bare Ge(100) in the p(2×2) buckled-dimer reconstruction, Cl atom (in Cl2P; bonded to P; one of 2 alike) of reacted PCl3 (split into Cl2P (on Ge) and Cl (on Ge)), surface coverage 0.78 nm⁻² / r2SCAN ΔSCF on r2SCAN+rVV10 geometries (remark: not checked against measurements; other products may be lower) / initial-state contribution to the Cl 2p3/2 core-level shift relative to Cl bonded to P in gas-phase PCl$_{3}$ -0.13 eV
amorphous multicomponent oxide with In, Ga and Zn cations in a mole ratio of 2:3:1, O atom (of a hydroxyl; neighbours Ga at 2.00 Å (which has 5 O), In at 2.14 Å (6 O); H at 1.022 Å; 1.02 Å from the defect) at interstitial H (charge -1; as a hydroxyl; nearest metals In at 2.3 Å, Ga at 2.5 Å, Ga at 2.6 Å, Ga at 2.7 Å and Zn at 3.0 Å) / r2SCAN ΔSCF (remark: a learned potential made the glass; metals trap two of the electrons, and in HSE06 such forms are almost never as stable as charge +1; includes a lasting rearrangement of the glass; without the cell's charged background, about 0.2 eV higher per unit of positive charge) / O 1s chemical shift in binding energy, referenced to the average of all O sites in the defect-free film -0.06 eV
reaction Ru(Me-amd)2(CO)* → Ru(Me-amd)(CO)* + Me-amd* on Al/Ru-terminated RuAl(110), Me-amd: N,N'-dimethylacetamidinate / rev-vdW-DF2 (remark: this method puts whole depositions too far uphill) / Δ$_{r}$E for separately adsorbed species -0.07 eV
selenium-doped InSb (F-43m) with a dopant concentration of 9.0×10²⁰ atoms/cm³ (6.25% of the antimony replaced), neutral dopants in a periodic supercell, lattice constants fixed at the undoped r2SCAN+rVV10 values, without SOC / LAK on r2SCAN geometries (remark: not checked against measurements) / change in VBM energy due to doping, with the host atom cores as reference -0.127 eV / valence-band-edge spectral weight after doping 94 % / Se contribution to the valence band maximum 1.9 % / ΔE$_{C}$ on doping (host-core aligned) -0.290 eV / fraction of spectral weight preserved at the conduction band edge 92 % / selenium character of the conduction band edge 2.8 %
the gas-phase addition MoO2(acac)2 + NH3 → Mo(NH2O)(acac)2(OH), acac: acetylacetonate / transition-state theory with Eckart tunneling on ωB97M-V//ωB97X-D3(BJ) (remark: not checked against measurements; needs a change of spin, so may be far slower; may be far slower at low pressure; a path in another spin may be far faster) / log10(k$_{∞}$/cm³ molecule⁻¹ s⁻¹) at 100 °C on the triplet surface -52.4 / log10(k$_{∞}$/cm³ molecule⁻¹ s⁻¹) at 200 °C on the triplet surface -44.2 / log10(k$_{∞}$/cm³ molecule⁻¹ s⁻¹) at 300 °C on the triplet surface -38.8 / log10(k$_{∞}$/cm³ molecule⁻¹ s⁻¹) at 400 °C on the triplet surface -34.9
reaction AlH(Cp)* → Al(Cp)* + H* on Al/Cu-terminated η2-CuAl(001) (axes b < c < a) / RPBE//rev-vdW-DF2 / activation energy (E$_{a}$) relative to the adsorbed reactant state 0.21 eV
amorphous multicomponent oxide with In, Ga and Zn cations in a mole ratio of 5:1:6, O atom (bonded to 3 In and 1 Zn; 3.70 Å from the defect) at an O vacancy holding two H (charge 0; as two H on metals; the missing O was bonded to 1 In and 2 Zn; nearest metals Zn at 1.9 Å, In at 2.1 Å, Zn at 2.1 Å, Zn at 2.8 Å and Zn at 3.0 Å) / LAK on r2SCAN geometries (remark: such values missed their lab check; a learned potential made the glass; includes a lasting rearrangement of the glass) / ¹⁷O quadrupolar coupling constant C_Q 2.63 MHz
Si(100)-2×1 passivated with one OH/H pair per dimer, OH aligned along one side of the row, after OH-to-Cl exchange at 0.8 nm⁻², recoil ejection of SiCl from the surface, recoil: 10.16 eV to whole SiCl, direction: outward normal, Si-Si bonds to surface: 3, depth of group's Si below highest atom: 2.10 Å, cell: 1.18 nm², temperature: 0 K, one trajectory / r2SCAN molecular dynamics / force on the SiCl group directed back towards the surface at 112.3 fs 0.80 eV/Å / force on the SiCl group directed back towards the surface at 146.8 fs 0.30 eV/Å
O diffusion along the Σ9 (114)[1-10] symmetric tilt grain boundary in fcc Au / RPBE (remark: the same calculation in r2SCAN missed its lab check) / [1$\bar{1}$0] diffusion activation energy, migration plus any defect formation 0.24 eV / [22$\bar{1}$] diffusion activation energy, migration plus any defect formation 0.69 eV / change in diffusion activation energy from bulk to boundary (direction of lowest activation energy) -0.32 eV / activation energy in the easiest direction minus the bulk value, plus the segregation energy -0.67 eV
AlNi (Pm$\bar{3}$m), Zr randomly substituted for Al, 6.1 defects per 100 lattice sites, i.e. 12% of the Al sublattice, static lattice, directionally averaged / r2SCAN + Kubo-Greenwood on PBEsol geometries / electrical resistivity in the T → 0 limit 48.6 uOhm cm / ρ$_{res}$/c (c = defect concentration) 7.9 μΩ cm per % of sites
a-InGaZnO$_{4}$ model prepared by cooling at 3 K/ps, In atom (bonded to 5 O; 3.95 Å from the defect) at an O vacancy (charge +2; the missing O was bonded to 2 In, 1 Ga and 1 Zn; nearest metals Zn at 2.3 Å, Ga at 2.3 Å, In at 2.4 Å, In at 2.4 Å and Zn at 3.7 Å) / r2SCAN meta-GGA (remark: not checked against measurements; a learned potential made the glass; without the cell's charged background, about 0.2 eV higher per unit of positive charge; with the core hole its sign may differ) / In 1s XPS binding energy shift (initial-state approximation) referenced to the mean of all In sites in the defect-free film 0.55 eV / initial-state In 1s core-level shift (CLS) from the same atom's binding energy in the pristine structure 0.15 eV
TiN (Fm$\bar{3}$m), atomic nitrogen adsorbed on the (100) surface, N at the terrace centre of unreconstructed vicinal (501) (terraces 10.5 Å, step line [010]), one N every 8.4 Å of step, coordination 1 N + 1 Ti, all of the terrace / DFT (PBEsol) / vertical distance above the unrelaxed terrace plane 1.14 Å / minimum N-N distance 1.35 Å
short-circuited HfN(111)/Pca2_1-Hf$_{0.5}$Zr$_{0.5}$O$_{2}$(001)/HfN(111) heterostructure with each electrode terminated by its Hf plane, 8 cation planes thick, ordered alloy, rock-salt HfN strained to fit the film, abrupt single-domain model, polarization counted from cubic fluorite, polarized from bottom to top, with one O moved from the film's outermost layer into the electrode at the bottom interface, one per 79 Å², neutral cell, planes counted from the interface that the polarization points away from / r2SCAN+rVV10 (remark: not checked against measurements; the electrode is strained by up to 5.3%; the film became distorted at an interface) / shift of the local bands in cation layer 1 caused by the defect, measured from the Fermi energy 0.17 eV / shift of the local bands in cation layer 2 caused by the defect, measured from the Fermi energy 0.04 eV / shift of the local bands in cation layer 3 caused by the defect, measured from the Fermi energy 0.08 eV / shift of the local bands in cation layer 4 caused by the defect, measured from the Fermi energy 0.06 eV / shift of the local bands in cation layer 5 caused by the defect, measured from the Fermi energy 0.04 eV / shift of the local bands in cation layer 6 caused by the defect, measured from the Fermi energy 0.01 eV
SiH$_{3}$CH$_{3}$* dissociation to CH$_{3}$* and SiH$_{3}$* on the Si-terminated TaSi$_{2}$(10$\bar{1}$2) surface at a precoverage of 15.7 F nm⁻², 1.53 nm² surface supercell / harmonic transition-state theory on RPBE//rev-vdW-DF2 (remark: the surface itself rearranges; the layer rearranges into a lower form than its reference; the layer has a lower arrangement that the search missed; the barrier may be too high, as the path starts above the reactants' lowest state; counts from the reactant's rearranged layer; the top may be too high, as its layer is in a higher form than the reactant's; the search may have missed a lower arrangement of the layer; may include a further rebuilding of the surface; the reactant is unbound in this method, so this means little) / log₁₀ of the forward rate constant k$_{f}$ (s⁻¹) at 200 °C -7.9 / log₁₀ of the forward rate constant k$_{f}$ (s⁻¹) at 300 °C -4.5 / log₁₀ of the forward rate constant k$_{f}$ (s⁻¹) at 400 °C -2.0
an extra Sb atom in amorphous SiBCN with 8% H, mean over cells' lowest sites / PBEsol on r2SCAN geometries (remark: not checked against measurements; the glass is a bond-switching model; the guest binds to a flaw of the glass in some cells; charge or spin leaves the guest in some cells; this method may prefer other sites) / (3+/1+) level relative to the valence band maximum 0.57 eV
amorphous multicomponent oxide with In, Ga and Zn cations in a mole ratio of 2:1:3, O atom (bonded to 2 In and 2 Zn; 2.75 Å from the defect) at an O vacancy holding one H (charge +1; as H on metal; the missing O was bonded to 2 In, 1 Ga and 1 Zn; nearest metals Ga at 1.7 Å, In at 2.2 Å, In at 2.5 Å, Zn at 2.5 Å and Ga at 3.2 Å) / r2SCAN meta-GGA (remark: such values missed their lab check; a learned potential made the glass) / ¹⁷O quadrupolar coupling constant C_Q 2.44 MHz / asymmetry η$_{Q}$ of the quadrupole coupling tensor 0.36
dissociation step *SiH(CH$_{3}$)$_{3}$ → *SiH(CH$_{3}$)$_{2}$ + *CH$_{3}$ on the (111) facet of Cu / harmonic transition-state theory on rev-vdW-DF2 (remark: this method missed its lab check on barriers; a lower path, on which other bonds change too, may exist; only an estimate, as no saddle converged) / log₁₀ of the forward rate constant k$_{f}$ (s⁻¹) at 200 °C -0.5 / log₁₀ of the forward rate constant k$_{f}$ (s⁻¹) at 300 °C 1.5 / log₁₀ of the forward rate constant k$_{f}$ (s⁻¹) at 400 °C 3.0 / log10 of the reverse reaction rate per site in s⁻¹ at unit coverages and 300 °C 6.7 / log₁₀ of the surface reaction probability per collision from the gas phase at 300 °C -9.4
Ru (P6$_{3}$/mmc), cleavage along a (0001) plane doped with Y at Ru sites, 3.95 Y atoms/nm² (1 per 4 primitive surface cells), charge-neutral supercell, cleaved between atomic layers 2.13 Å apart / r2SCAN+rVV10 on r2SCAN geometries (remark: the same calculation in r2SCAN missed its lab check) / change in relaxed cleavage energy per yttrium atom (energy of segregation from the crystal to the cleaved surface, negative means embrittlement) -2.85 eV / relaxed (W$_{sep}$ − W$_{sep}$,pure)/W$_{sep}$,pure -27.6 %
ZrHfO$_{4}$ (Pc), point defect Pt$_\text{Hf}$, polar orthorhombic phase, Hf and Zr in alternate (001) planes, charge -3, spin 1/2, about C1 symmetry, nucleus: Pt with 3 O at 2.00 to 2.26 Å, 1 Zr at 2.77 Å and 1 Hf at 2.94 Å, part of the defect and with the most spin / HSE06 hybrid DFT (remark: this charge is never the stable one) / net spin within the atom's Voronoi cell 0.666 electrons / s-projected spin magnetization within the atom's PAW sphere 0.039 electrons / site-projected net spin of p character (PAW sphere) 0.005 electrons / d-projected spin magnetization within the atom's PAW sphere 0.577 electrons
Ir (Fm$\bar{3}$m), cleavage along a (111) plane doped with Mn at Ir sites, 3.91 Mn atoms/nm² (1 per 4 primitive surface cells), charge-neutral supercell, cleaved between atomic layers 2.22 Å apart / RPBE on rescaled r2SCAN geometries (remark: not checked against measurements) / W$_{sep}$(with Mn) − W$_{sep}$(pure) per Mn atom for rigid cleavage 0.08 eV / maximum traction under rigid separation (estimated at the r2SCAN peak-traction opening) 35.9 GPa / relative change in peak traction compared with the pure crystal, estimated at the r2SCAN peak opening -3.8 %
monoclinic ZrO$_{2}$ (P2$_{1}$/c), nearest-neighbor Ga$_\text{Zr}$–F$_\text{i}$ pair, charge -2, on the O site with 3 Zr at 2.05 to 2.16 Å, atom: Ga with 5 O at 1.91 to 2.30 Å, part of the defect / r2SCAN meta-GGA / QTAIM atomic charge of Ga in the ground state 1.96 e
TiCpCl3 adsorbed on Al-terminated γ-TiAl(110) precovered with 3.7 CH3CH(CH2)CH3 per nm², 1.37 nm² surface supercell / r2SCAN+rVV10//rev-vdW-DF2 (remark: the same calculation in rev-vdW-DF2 missed its lab check on clean surfaces; the surface itself rearranges; may include a further rebuilding of the surface; the slab's lower magnetic state isn't used) / adsorbate binding energy (negative = attractive) -0.54 eV
rearranged form of amorphous Al2O3 with OH, then modified (added HF: 1.8 per nm²), recoil ejection of AlF2 from the surface, kick along the outward normal to the group AlF2 as a whole, which has 2 Al-O bonds to the surface and whose Al lies 1.68 Å below the highest atom, 1.11 nm² cell at 0 K, one trajectory after a recoil of 18.77 eV, the departing fragment being the kicked atoms with any ligands that hung on them, less any that have broken away / r2SCAN molecular dynamics (remark: may be off, as the trajectory didn't conserve energy well; a learned potential made the glass) / departing fragment's kinetic energy normal to the surface at 62.96 fs 4.99 eV / departing fragment's kinetic energy normal to the surface at 76.46 fs 3.33 eV / departing fragment's kinetic energy normal to the surface at 94.43 fs 1.78 eV / departing fragment's kinetic energy normal to the surface at 141.91 fs 0.24 eV / departing fragment's kinetic energy normal to the surface at 256.81 fs 0.18 eV
gaseous MgCl(NCO), name: chloro(isocyanato)magnesium / binary-encounter-Bethe (BEB) theory on G0W0 levels//ωB97X-D3(BJ) (remark: not checked against measurements) / k$_{ion}$ (Maxwellian electrons, k$_{BT}$ = 2 eV) 2e-16 m³/s / k$_{ion}$ (Maxwellian electrons, k$_{BT}$ = 3 eV) 1.9e-15 m³/s / k$_{ion}$ (Maxwellian electrons, k$_{BT}$ = 5 eV) 1.3e-14 m³/s / k$_{ion}$ (Maxwellian electrons, k$_{BT}$ = 10 eV) 7.2e-14 m³/s
extra Ag atom in hydrogenated amorphous silicon carbide (SiC:H) with 42% H, defect charge 0, energetically preferred site of each cell, arithmetic mean over cells / HSE06 on r2SCAN geometries (remark: not checked against measurements; the glass is a bond-switching model) / E$_{sol}$ (ref. free Ag atom) -0.17 eV
GaAs, nearest-neighbor N$_\text{As}$–Si$_\text{Ga}$ pair, charge 0, spin 1/2, about Cs symmetry, nucleus: Ga with 4 As at 2.45 to 2.48 Å, 6.7 Å from the atom with the most spin, mean of 2 alike / r2SCAN on HSE06 geometries (remark: this charge is never the stable one; probably depends on the cell's size) / net spin within the atom's Voronoi cell 0.012 electrons
AlSb, point defect Ni$_\text{Al}$ / HSE06 hybrid DFT (remark: may be too deep; unreliable, as a larger cell changes the relaxation energy greatly; this method missed its lab check on levels) / reorganisation energy λ for hole capture by a centre of charge -2 0.13 eV
Si$_{3}$H$_{8}$ adsorbed on a Ni/Si-terminated NiSi(111) slab already carrying 0.6 iPr-dad per nm², 1.54 nm² cell, iPr-dad: 1,4-diisopropyl-1,4-diazabutadiene / optB88-vdW//rev-vdW-DF2 (remark: the same calculation in rev-vdW-DF2 missed its lab check on clean surfaces; an adsorbed state may be short-lived) / adsorbate binding energy (negative = attractive) -0.79 eV
Al$_{3}$Ni$_{2}$ (P$\bar{3}$m1), diffusion of interstitial N, in the (001) plane, along the fastest axis / PBEsol + harmonic transition-state theory on rescaled r2SCAN geometries and vibrations (remark: not checked against measurements; the lowest interstitial has a host atom off its site, which may take a high barrier to reach; in the undisturbed crystal it would dissolve less, bind to vacancies more strongly and perhaps move faster; the barrier within one plane is at rougher settings; one hop wasn't confirmed by a DFT saddle, so a barrier may be higher; reaching this path from the most stable site may cost more) / base-10 logarithm of the diffusivity D (m²/s) at 100 °C -16.1 / base-10 logarithm of the diffusivity D (m²/s) at 400 °C -12.4 / base-10 logarithm of the diffusivity D (m²/s) at 800 °C -10.7 / apparent activation energy of the diffusion coefficient at 400 °C 0.61 eV / log10 D$_{0}$ (D$_{0}$ in m²/s, T = 400 °C) -7.9
Al$_{2}$Pt (Fm$\bar{3}$m), diffusion of interstitial N / r2SCAN+rVV10 + harmonic transition-state theory on rescaled r2SCAN geometries and vibrations (remark: not checked against measurements; the lowest interstitial has a host atom off its site, which may take a high barrier to reach; in the undisturbed crystal it would dissolve less, bind to vacancies much more strongly and perhaps move faster) / base-10 logarithm of the diffusivity D (m²/s) at 100 °C -26.6 / base-10 logarithm of the diffusivity D (m²/s) at 400 °C -17.8 / base-10 logarithm of the diffusivity D (m²/s) at 800 °C -13.7 / apparent activation energy of the diffusion coefficient at 400 °C 1.45 eV / log10 D$_{0}$ (D$_{0}$ in m²/s, T = 400 °C) -6.9
zero-bias junction of w-Al$_{0.67}$Sc$_{0.33}$N(0001) with Ti-terminated TiN(111) on both sides, 8 cation planes thick, ordered alloy with zigzag chains of the rarer cation, rock-salt TiN strained to fit the film, abrupt single-domain model, with 1/3 N removed and 1/3 O added for each outermost cation at its top interface, polarized toward the top interface / LDA on r2SCAN+rVV10 geometries (remark: the same calculation in HSE06 missed its lab check; the electrode is strained by up to 5.6%) / electron SBH at the interface on the tail side of the polarization vector 0.46 eV / Φ$_{n}$ (P pointing toward the interface) 0.61 eV / hole barrier height for polarization directed away from the interface 2.31 eV / Φ$_{p}$ (P pointing toward the interface) 2.16 eV
HfSiO4 (I41/amd), N on O's site next to a vacancy of O, charge +3, C1 symmetry, local vibrational mode: the 2nd highest of 2, in a phonon gap / RPBE at r2SCAN's lattice (remark: its lab check passed, but had no case like this) / harmonic frequency 762 1/cm